First-principles data

HSE06 on r²SCAN+rVV10 geometries predicts that polar orthorhombic (Pca21) Hf₀.₇₅Zr₀.₂₅O₂ with Sc on 6.25% of the cation sites and compensating vacancies on 1.56% of the O sites (stress-free, one quasi-random Hf23Zr7Sc2O63 cell, uniform polarization reversal through the tetragonal structure) has a calculated band gap (at the transition state) of 5.7 eV.
r²SCAN on r²SCAN+rVV10 geometries gives a Cl atom (bonded to Ta; Cl-Ta 2.25 Å) of intact adsorbed TaCl5 on adsorbate-free (100) surface of Si₀.₅Ge₀.₅ with p(2×2)-ordered tilted dimers (coverage 0.82 per nm²) (remark: one random arrangement of the alloy; partly dissociated, with a bond stretched by over 18%) a Bader charge of Cl (ground state) of -0.47 e.
ωB97X-D3(BJ) predicts that the reactant complex of the gas-phase protolysis Ni(Me-amd)2 + N2H4 → Ni(Me-amd)(NH2NH) + HMe-amd (singlet; HMe-amd: N,N'-dimethylacetamidine, Me-amd: N,N'-dimethylacetamidinate) has an entropy at 298 K and 1 bar relative to the separated reactants of -175.9 J/(mol K) and a total Hirshfeld charge on the first reactant's atoms of -0.16 e.
DFT (r2SCAN) gives interstitial silver atom at a pure-edge Lomer dislocation in germanium (space group Fd3̄m) (Burgers vector 1/2⟨110⟩, line along ⟨110⟩, glide plane (001), core structure: 5/7 ring, one defect per 16.1 Å of line) (remark: the crystal between the cell's cores is strongly sheared) a distance from Ag to its nearest atom (at the core, charge +1) of 2.62 Å, a Löwdin charge of Ag (at the core, charge +1) of 0.70 e, a distance of its best site from the core's centre (charge +1) of 0.5 Å and an excess Voronoi volume of its best site in the clean core (charge +1) of 9.5 %.
DFT (r2SCAN) predicts that an In atom (bonded to 5 O at 2.03 to 2.22 Å) in amorphous In-Ga-Zn oxide (In:Ga:Zn = 10:1:1) (defect-free, quenched sample 5) (remark: such values missed their lab check, which had only other elements; a learned potential made the glass) has a quadrupole coupling C_Q of ¹¹⁵In of 200 MHz and a field-gradient asymmetry η of 0.60.
rev-vdW-DF2 gives NiCl₂ adsorbed on Ni-terminated δ-Ni₂Si(100) (axes b < a < c) precovered with 5.7 I per nm² (1.05 nm² cell) (remark: it may split as it lands) a net Bader charge on the adsorbate of -0.77 e, a work function change on adsorption of -0.02 eV and a highest harmonic wavenumber of the adsorbate of 256 cm-1.
RPBE//rev-vdW-DF2 gives the reaction MoH2(EtCp)2* → MoH2(cyclo[C(CH2CH2)CHCHCHCH])(EtCp)* + H* on Mo(110) precovered with 9.1 H per nm² (1.75 nm² cell) an energy of the transition state relative to the gas-phase reactant of -0.42 eV and an energy of the transition state less that on the clean surface, both relative to the gas of 0.74 eV.
r²SCAN+rVV10 predicts that a wurtzite Al₀.₇₅Y₀.₂₅N(0001) capacitor with short-circuited Ni(111) electrodes (8 cation planes thick, ordered alloy with zigzag chains of the rarer cation, fcc Ni strained to fit the film, abrupt single-domain model) (remark: the same calculation in HSE06 missed its lab check) has an electron barrier (interface that the polarization points away from) of 1.45 eV, an electron barrier (interface that the polarization points toward) of 1.87 eV, a hole barrier (interface that the polarization points away from) of 1.83 eV and a hole barrier (interface that the polarization points toward) of 1.41 eV.
DD-r²SCAN predicts that the C_O–W_Hf complex in ordered Hf₀.₅Zr₀.₅O₂ (space group Pc) (an ordered alloy, in its lowest form at each charge) (remark: its two charges lie on unlike sites or axes; not checked against measurements) has a transition level above valence band (0/-1) of 4.53 eV, a pressure coefficient of the transition level's height above the valence band (0/-1) of 27 meV/GPa and a pressure coefficient of the transition level's depth below the conduction band (0/-1) of -14 meV/GPa.
PBEsol ΔSCF on r²SCAN+rVV10 geometries predicts that an O atom (bonded to H and C; donating an H bond to O) of intact adsorbed acetic acid on clean anatase TiO₂(101) surface (coverage 0.86 per nm²) has a core-level O 1s binding energy (from the vacuum level of the adsorbate-free surface, calibrated to one measured line) of 538.93 eV and a core-level O 1s binding-energy shift (relative to the substrate's own line) of 3.26 eV.
ωB97M-V/C-PCM//B3LYP-D4 with no outer waters gives the formation of [Rh(C₂H₃O₂)(H₂O)₅]²⁺ from [Rh(H₂O)₆]³⁺ and C₂H₃O₂⁻ in aqueous solution with release of H₂O (ligand, in any protonation state: acetate) (remark: the same calculation in ωB97M-V/SMD missed its lab check) a log10 of the binding constant at 25 °C of 27.8.
DFT-PBEsol gives perovskite SrHfO3 with 1 In for Hf and 1 Nb for Hf in 8 formula units (lowest arrangement found, stress-free, space group P-1, pseudocubic axes a ≤ b ≤ c, single domain at 0 K and fixed strain) (remark: the same calculation in r2SCAN+rVV10 missed its lab check) a lowest principal static permittivity of 28.3, a middle principal static permittivity of 37.7 and a highest principal static permittivity of 39.5.
rev-vdW-DF2 predicts that the band of the symmetric Si-C stretch of CH3 bonded to Si (one mode per cell) at the reacting site after the step SiMe3(NMe2) → SiMe3* + NMe2* on clean hexagonal La₂O₃(0001) (1.2 nm² cell) (remark: such values missed their lab check in r2SCAN+rVV10; the product may have lower forms) has a harmonic wavenumber of 595 cm-1.
DFT (r2SCAN) predicts that an O atom (bonded to 3 Ga; 2.62 Å from the defect) at an O vacancy holding one H (charge -1; as H on metal; the missing O was bonded to 3 Ga; nearest metals Ga at 1.2 Å, Ga at 1.8 Å, Ga at 2.8 Å, Ga at 2.9 Å and Zn at 3.5 Å) in amorphous ternary oxide containing gallium and zinc in a mole ratio of 2 to 1 (remark: such values missed their lab check; a learned potential made the glass; metals trap two of the electrons) has a quadrupole coupling C_Q of ¹⁷O of 5.17 MHz and a field-gradient asymmetry η of 0.31.
DFT (r2SCAN) predicts that a Zn atom (bonded to 3 O; to 5 O without the defect; 2.27 Å from the defect) at an O vacancy with one H 4.0 Å away (charge +1; as H on metal; the missing O was bonded to 1 In and 2 Zn; the metals nearest to the vacant site are Zn at 1.8 Å, In at 2.2 Å, Zn at 2.3 Å, In at 2.8 Å and Ga at 3.1 Å) in amorphous InGaZnO4 (cooled at 270 K/ps) (remark: not checked against measurements; a learned potential made the glass; includes a lasting rearrangement of the glass; without the cell's charged background, about 0.2 eV higher per unit of positive charge; with the core hole its sign may differ) has an initial-state Zn 1s binding-energy shift (relative to its element's mean in the defect-free film) of 0.75 eV and an initial-state Zn 1s binding-energy shift (relative to the same atom without the defect) of 1.10 eV.
DFT (r2SCAN) gives an In atom (bonded to 6 O; 3.55 Å from the defect) at an O vacancy holding one H (charge -1; as H on metal; the missing O was bonded to 4 Zn; nearest metals Zn at 1.7 Å, Zn at 1.8 Å, Zn at 1.9 Å, Zn at 2.1 Å and Zn at 3.2 Å) in amorphous ternary oxide containing indium and zinc in a mole ratio of 1 to 5 (remark: such values missed their lab check, which had only other elements; a learned potential made the glass; it may ionize in a larger cell; metals trap two of the electrons, and in HSE06 such forms are almost never as stable as charge +1) a quadrupole coupling C_Q of ¹¹⁵In of 206 MHz and a field-gradient asymmetry η of 0.77.
DD-PBE0 on HSE06 geometries gives the Li_Ga–Ti_Ga complex in beta-gallium oxide (charge +1, spin 1, on the Ga site with 4 O at a mean 1.84 Å and the Ga site with 6 O at a mean 2.00 Å, about C1 symmetry, nucleus: O with 3 Ga at 1.85 to 2.01 Å, 3.93 Å from the atom with the most spin) an isotropic ¹⁷O hyperfine coupling a of -21.2 MHz, an axial ¹⁷O hyperfine coupling b (A∥ = a + 2b) of -13.8 MHz, a quadrupole coupling eQVzz/h of ¹⁷O of 2.81 MHz and a net spin on the atom (in its Voronoi cell) of 0.157 electrons.
r²SCAN on HSE06 geometries gives Co_Si in zinc-blende silicon carbide (3C polytype, charge 0, spin 1/2, about Cs symmetry) a net spin on all the C atoms of 0.10 electrons, a net spin on all the Co atoms of 0.81 electrons and a net spin on all the Si atoms of 0.09 electrons.
transition-state theory on r²SCAN+rVV10 predicts that a single H adatom on bare CoSi2(111), ending in a Si-Co-Si trilayer (remark: this method missed its lab check on barriers) has a rate per path of hopping in the easiest direction (25 °C) of 59000 s⁻¹, a rate per path of hopping in the easiest direction (100 °C) of 2.9e+06 s⁻¹, a rate per path of hopping in the easiest direction (250 °C) of 2.6e+08 s⁻¹ and a rate per path of hopping in the easiest direction (400 °C) of 3.3e+09 s⁻¹.
DFT (r2SCAN) gives N migration by the interstitial mechanism in theta-Al2O3 (space group C2/m) (path: the lowest for long-range travel along one line, charge -1) (remark: not checked against measurements) a migration barrier at a hydrostatic volume change of -1.5% of 0.888 eV, a migration barrier at a hydrostatic volume change of +1.5% of 0.943 eV, a migration barrier at -2% biaxial strain in the (001) plane of 0.779 eV, a migration barrier at +2% biaxial strain in the (001) plane of 1.062 eV, a migration barrier at -1% strain under uniaxial stress along [100] of 0.862 eV and a migration barrier at +1% strain under uniaxial stress along [100] of 0.969 eV.
BEEF-vdW on rev-vdW-DF2 geometries gives an ordered monolayer of the thiol C4H10S (R-SH → RS* + H*, R = butyl, H* on a surface anion) on bare tetragonal SrTiO3(001), TiO2-ended (4.95 molecules per nm², 3 per cell) (remark: this kind of calculation missed its lab check; such changes were mostly too negative; protons moved, so the layer isn't quite the equation's product) a change in work function on coating (the step in the vacuum level, with no band bending) of -0.21 eV.
optB88-vdW//rev-vdW-DF2 gives CH₃CHCH* → CH₂CHCH* + H* on Al/Cu-terminated η2-CuAl(001) (axes b < c < a) (remark: the same calculation in rev-vdW-DF2 missed its lab check) an activation barrier from the adsorbed reactant of 1.11 eV.
hybrid DFT (HSE06) predicts that Sc_Y in cubic yttrium oxide (space group Ia3̄) (in its lowest form at each charge) (remark: the supercell may bias an open shell's anisotropy; not checked against measurements) has a slope of the formation energy with tensile biaxial strain in the (001) plane (charge -1, Fermi level at the valence band top, minimum over orientations) of 40 meV/%, a slope of the formation energy with tensile biaxial strain in the (001) plane (charge -1, Fermi level at the valence band top, maximum over orientations) of 42 meV/%, a slope of the formation energy with tensile strain under uniaxial stress along [110] (charge -1, Fermi level at the valence band top, minimum over orientations) of -3 meV/% and a slope of the formation energy with tensile strain under uniaxial stress along [110] (charge -1, Fermi level at the valence band top, maximum over orientations) of 34 meV/%.
G0W0@ωB97X-D3(BJ)//ωB97X-D3(BJ) gives gaseous PtCp2 (name: bis(cyclopentadienyl)platinum) (remark: not checked against measurements) a binding energy of occupied level 19 (counted from the highest, with levels of like energy grouped) of 26.7 eV.